Calculated properties

germanium, substitutional ruthenium dopant, at the measured lattice, charge -1, spin 1/2, about C3v symmetry, nucleus: Ge with 4 Ge at 2.44 to 2.45 Å, 10.16 Å from the atom with the most spin, mean of 3 alike / HSE (remark: sensitive to the k-mesh; the isotropic part lacks core polarization) / isotropic hyperfine coupling A_iso of the ⁷³Ge nucleus -9.81 MHz / b(⁷³Ge) (hyperfine tensor with A∥ = a + 2b) -0.27 MHz
a-In-Ga-O (cation ratio In:Ga = 2:1), Ga atom (with a share of the trapped electrons; neighbours O at 1.86, 1.87 and 1.99 Å; nearest metal In at 2.64 Å; 4.09 Å from the defect) at interstitial H (charge -1; as a hydroxyl; nearest metals In at 2.5 Å, Ga at 2.6 Å, In at 2.6 Å, In at 2.7 Å and In at 3.3 Å) / r²SCAN (remark: such values missed their lab check; a learned potential made the glass; metals trap two of the electrons, and in HSE06 such forms are almost never as stable as charge +1; the sign means little, as η is near 1) / C_Q(⁷¹Ga) -28.6 MHz / asymmetry ηQ of the quadrupole coupling tensor 0.96
luzonite Ga3AlAs4 (P-43m), Pd on Ga's site, an ordered alloy / r²SCAN / QTAIM charge of the Pd atom with the defect in the +1 charge state -0.05 e
pentatitanium trisilicide (P6_3/mcm), pair made of a titanium monovacancy and an interstitial nitrogen atom, vacancy on Ti Wyckoff site 4d / r²SCAN (remark: only metastable, as the same atoms are lower as a pair) / relaxation volume V_rel calculated with a supercell of 192 lattice sites -1.3 Å^3 / shortest defect–Si distance 1.77 Å / N–vacancy-centre distance 1.38 Å
CH3CH2I(ads) → CH2CH2I(ads) + H(ads) on Ru(0001) at a PF3 precoverage of 2.9 nm⁻², 1.02 nm² surface supercell / RPBE//rev-vdW-DF2 (remark: any barrier to entering the layer is left out) / transition-state energy referenced to the vapour-phase reactant 0.96 eV
carbon (Fd-3m), pair made of a substitutional nitrogen dopant and a substitutional aluminum dopant, spin-1/2 center with charge -1, near-Cs symmetry / r2SCAN on HSE06 geometries / sum of Al atomic spin populations 0.00 electrons / sum of C atomic spin populations 0.80 electrons / sum of N atomic spin populations 0.20 electrons
wurtzite-type GaN with beryllium substituted on 16.7% and hafnium on 16.7% of the cation sites, zero pressure, one Ga32Be8Hf8N48 SQS / r²SCAN (remark: the same calculation in HSE06 missed its lab check) / computed energy gap (counting any defect levels) 2.5 eV
a shorted capacitor of tetragonal (P4mm) PbZr0.5Ti0.5O3 (001) between Ir(001) electrodes, 16 cation planes thick, ending in (Zr,Ti)O2 below and PbO above, ordered alloy, fcc Ir strained to fit the film, abrupt single-domain model, polarized toward the top interface / LDA on r2SCAN+rVV10 geometries (remark: the same calculation in HSE06 missed its lab check) / n-type SBH (polarization away from the interface) 0.92 eV / Schottky barrier for electrons ΦBn (P toward the contact) 1.11 eV / hole Schottky barrier height with polarization pointing away from the interface 1.41 eV / hole barrier Φh at the interface with positive bound polarization charge 1.22 eV
layered hexagonal (held flat) Al0.75Sc0.25N with Ca on 4.17% of the cation sites and Si on 4.17% of the cation sites, stress-free, one quasi-random Al32Sc12Si2Ca2N48 cell / r2SCAN+rVV10 / volume per cation site 21.59 Å^3 / lattice parameter ratio c/a 1.248
Ir(CH2CHCH2)3* + O* → Ir(CH2CHCH2)2(CH2CCH2)* + OH* on Ir(111) (7.4 O/nm² precoverage), 1.61 nm² surface supercell / RPBE//rev-vdW-DF2 (remark: the barrier may be too low, as DFT didn't follow the whole path) / transition-state energy relative to the separately adsorbed reactants 1.05 eV
V_O near the SiO2/Si(110) interface, 2.6 Å into the amorphous SiO2 from interface 1, total charge 0, reaction: Si-Si + a free H atom → Si• + H-Si, or a bridge of H / LC-ωPBE (remark: one path at one site in one model; not checked against measurements) / activation barrier in the forward direction 1.88 eV / activation energy of the reverse reaction 3.13 eV / ΔE_rxn -1.25 eV
gaseous 1,3-C4H6, name: 1,3-butadiene / binary-encounter-Bethe (BEB) theory on G0W0 levels//ωB97X-D3(BJ) (remark: this method missed its lab check) / total electron-impact ionization cross section at the peak 10.3 Å²
single B atom inserted into amorphous Ta36Si14N50, in one cell, at the most stable site, with nearby atoms N 1.44, N 1.52, N 1.53, Si 2.19, Ta 2.58, Ta 2.71, Ta 2.95 Å away, without zero-point energy / r²SCAN (remark: not checked against measurements; a learned potential made the glass) / solution energy per solute atom at the energetically preferred site, with respect to α-rhombohedral boron -0.51 eV
bare Ta(110), C atom (in C8H13Pt; bonded to H and 2 C, and to 3 Ta of the surface) of reacted Pt(MeCp)Me3 (split into C8H13Pt (on Ta) and CH3 (on Ta)), coverage 0.81 per nm² / r2SCAN+rVV10 (remark: other products may be lower) / d(C–H) 1.15 Å / C-C bond length (min) 1.51 Å / length of the longest carbon–carbon bond 1.54 Å / smallest r(C–Ta) to a substrate atom 2.25 Å / longest adsorbate–surface C–Ta bond 2.66 Å / height along the surface normal, measured from the adsorbate-free slab's topmost heavy atom 1.8 Å
a-Ga-Zn-O (cation ratio Ga:Zn = 1:2), O atom (neighbours Ga at 1.88 Å (which has 4 O), Ga at 1.88 Å (4 O), Zn at 1.95 Å (4 O)), quenched structure 5, no defects / HSE06 ΔSCF on r2SCAN geometries (remark: not checked against measurements; a learned potential made the glass) / O 1s chemical shift in binding energy, referenced to the average of all O sites in the defect-free film 0.16 eV
one V atom on substrate-free monolayer 1H-WS2 with a W-centred vacancy including three of its first-shell S atoms (cut from the top face) / r2SCAN+rVV10 (remark: this method missed its lab check) / binding strength at the deepest site, measured from the isolated atom (positive if bound) 6.49 eV / relative energy of the deepest site (zero: V atom in its bulk) -1.58 eV / energy at the most stable site relative to an adatom on the pristine sheet -4.55 eV
baddeleyite (zirconium dioxide), pair made of titanium replacing zirconium and lanthanum replacing zirconium, charge -2, spin 1/2, about C1 symmetry, nucleus: Zr with 7 O at 2.06 to 2.23 Å, 3.27 Å from the atom with the most spin / DD-PBE0 on HSE06 geometries / net unpaired spin inside the atomic Voronoi polyhedron 0.000 electrons
gallium nitride, pair made of interstitial nitrogen and scandium replacing gallium, charge +2, spin 1/2, about Cs symmetry, nucleus: Ga with 4 N at 1.89 to 2.04 Å, 2.04 Å from the atom with the most spin, mean of 2 alike / r2SCAN on HSE06 geometries (remark: the isotropic part lacks core polarization; in a test radical the isotropic part was over 25% off the all-electron value) / ⁶⁹Ga isotropic hyperfine coupling 45.4 MHz / b(⁶⁹Ga) (axial hf term, A∥ = a + 2b) 21.3 MHz
hydroxylated (-111) surface of monoclinic HfO2 with 2.3 terminal OH/nm² and 2.3 bridging OH/nm², band of the O-H stretch of OH bonded to Hf (one mode per cell) at the reacting site before the step O-H* + Ru(EtCp)(dmpd) → O-Ru(EtCp)* + Hdmpd (dmpd = 2,4-dimethylpentadienyl), 1.3 nm² supercell / rev-vdW-DF2 / d_avg of the bonds involved in the stretching mode 0.972 Å
HfN (Fm-3m), in shear on (111) along [11-2], other stresses relaxed / r²SCAN / change in volume when sheared to 21% strain 3.6 % / change in volume when sheared to 24.5% strain 5.0 %
zircon-type ZrSiO4, nitrogen replacing oxygen, charge +3, spin 1, about C1 symmetry, nucleus: Si with 4 O at 1.58 to 1.77 Å, 2.41 Å from the atom with the most spin / PBEsol on HSE06 geometries (remark: this charge is never the stable one; a lower, rearranged state exists; the isotropic part lacks core polarization) / ²⁹Si isotropic hyperfine coupling constant -24.0 MHz / anisotropic part b of the silicon-29 hyperfine interaction (where A∥ = a + 2b) -2.53 MHz
La in place of Hf paired with a vacancy of O at the 180° domain wall on (110) in polar orthorhombic (Pca21) Hf0.5Zr0.5O2, with the tetragonal pattern reversed and the polar layers in register, cations ordered in planes that alternate along c, charge +1, defect at (0, 0, 0) and (0.25, -0.25, -0.25) of the non-polar parent's cell, 3-fold O site, one defect per 74 Å² of wall / HSE06 on r2SCAN+rVV10 geometries (remark: not checked against measurements; the defect changes its form as the wall passes; a layer can be half reversed, so the wall's places are only nominal; the wall slides freely from some places; the wall is held partway through a step, so it depends on the defects' spacing; uncorrected for its images' field, which can attract the wall) / Eb to the domain wall (positive if attractive) 0.712 eV
elementary step PH2* → PH* + H* at the Al/Ru-terminated (110) surface of RuAl / rev-vdW-DF2 (remark: the saddle is mainly another motion than the bond's breaking) / TS P···H distance (bond cleavage) 1.47 Å / imaginary frequency of the transition state (magnitude, rigid slab) 533 1/cm / net QTAIM charge on the adsorbate in the transition state -0.27 e / E_ZPE(TS) − E_ZPE(IS) -0.07 eV
germanium vacancy close to the Ge(001)/SiO2 interface, 0.8 Å into the Ge from interface 1, at a site bonded to 2 Ge + 2 O / HSE (remark: one site in one model; includes a wider rearrangement of the stack; the carrier is trapped on other atoms nearby; not converged with the cell's size; this method missed its lab check) / U_eff (q = 0) 0.59 eV